At the HSE06 level, Zn3MoN4 [I-42m, No. 121] shows an enthalpy of formation of -0.21 eV per atom.